First-principles data

| Formula | Space group | System | Functional | Remark | Result | expt. |
|---|---|---|---|---|---|---|
| Li2SnO3 | Cmmm | - | PET-OMat-S (machine-learned potential) | - | V/N 10.7 Å³ per atom | - |
| rhombohedral Cs$_2$ScInBr$_6$ | R$\bar{3}$ | - | optPBE-vdW | - | enthalpy of formation -1.89 eV atom⁻¹ | - |
| tetragonal Ba$_2$InO$_3$Cl | P4/nmm | - | DFT-HSE06 | - | calculated direct band gap 4.100 eV | - |
| tetragonal Pd$_2$Ni$_4$ZnCd$_5$ | I4/mmm | external pressure of 6 GPa | DFT-PBEsol | without LO-TO splitting | highest phonon wavenumber at q = 0 (without LO–TO splitting) 254 cm-1 | - |
| Ca2Ag6AlGa3 | P-6m2 | - | PET-OMat-S (machine-learned potential) | - | bulk modulus B 68 GPa | - |
| orthorhombic Mo$_5$Ru$_3$ | Cmmm | - | DFT-PBEsol | without LO-TO splitting | highest phonon wavenumber at q = 0 (without LO–TO splitting) 251 cm-1 | - |
| tetragonal Cd$_4$BeSeTe$_4$ | I$\bar{4}$m2 | - | DFT-HSE06 | - | calculated direct band gap 1.616 eV | - |
| Pb3PO4F3 | P1 | - | DFT-PBEsol | without LO-TO splitting | highest phonon wavenumber at q = 0 (without LO–TO splitting) 1037 cm-1 | - |
| trigonal Cd$_2$Zn$_4$Se$_3$Te$_3$ | P3m1 | - | DFT-r2SCAN | - | effective mass of electrons 0.11 m_0 | - |
| In2Ga2S3Te | Cm | - | SCAN+rVV10 | - | V/N 26.0 Å³ per atom | - |
| trigonal SiS$_2$ | P3$_2$21 | - | DFT-PBEsol | - | calculated band-gap energy 2.25 eV | - |
| Zr2GaN | R-3m | on the lattice of Ti2GaN | DFT-HSE06 | - | calculated band-gap energy 0.00 eV | - |
| Zn2Si | R-3m | - | optB88-vdW | - | V/N 16.6 Å³ per atom | - |
| hexagonal Ti$_5$AlC$_2$ | P$\bar{6}$m2 | - | OFR2 | doubtful: it includes the strain energy of another functional's geometry | enthalpy of formation -0.67 eV atom⁻¹ | - |
| monoclinic Cs$_2$TiF$_4$Cl$_2$ | C2/m | - | DFT-PBEsol | - | V/N 26.4 Å³ per atom | - |
| monoclinic Sr$_2$CaSSe$_2$ | C2/c | - | DFT-PBEsol | doubtful | effective mass of electrons 0.38 m_0 | - |
| cubic TiNi$_3$ | Pm$\bar{3}$m | using the TiIr$_3$ cell parameters | DFT-r2SCAN | doubtful: the average over energy may be far from the value at the Fermi level itself, and can even change the other way | N(E) within ~0.2 eV of E$_F$ 0.776 states/eV per atom; mean carrier speed at the Fermi energy 1.333 10⁵ m/s | - |
| triclinic AgZnHgI$_5$ | P1 | - | DFT-PBEsol | - | aggregate compressional wave velocity V$_P$ 1.488 km s⁻¹; polycrystalline transverse sound velocity 0.912 km s⁻¹; Debye temperature from elastic wave velocities 87.89 K | - |
| rock-salt PbS | - | ε_[110] = +3%, uniaxial | r2SCAN+rVV10 | - | D$_{calc}$ 7.501 g/cm^3; mean distance to the closest neighbouring atom 2.966 angstrom; shortest S–neighbor distance in the first coordination shell 2.966 angstrom; distance from S to its farthest first-shell neighbor 2.990 angstrom; average Poisson strain -0.963 % | unstrained PbS (rock salt, Fm-3m): density 7.6 g/cm³ (300 K) |
| HgCdTe2 | Cm | - | Stillinger-Weber (force field) | - | V/N 33.8 Å³ per atom | - |
| rhombohedral AuAgF$_6$ | R$\bar{3}$ | - | DFT-r2SCAN | doubtful | direction-averaged hole mass m$_h$ (harmonic mean) 0.546 m_0 | - |
| CdSbAs | P3m1 | - | PET-OMAD-S (machine-learned potential) | - | Hill shear modulus 15.82 GPa; Young's modulus (Voigt–Reuss–Hill average) 42.07 GPa; elastic tensor component C$_{11}$ 69.88 GPa; elastic tensor component C$_{12}$ 24.74 GPa; elastic tensor component C$_{13}$ 33.25 GPa; elastic tensor component C$_{33}$ 50.76 GPa | - |
| trigonal AcCuSeO$_6$ | P312 | - | SevenNet-l3i5+D3(BJ) (machine-learned potential) | without LO-TO splitting | highest phonon wavenumber at q = 0 (without LO–TO splitting) 643 cm-1 | - |
| cubic Ag$_3$SO$_4$F | P$\bar{4}$3m | uniaxial ε_[110] = -3%, ε$_⊥$ = 0 | TM | - | calculated direct band gap 1.704 eV | - |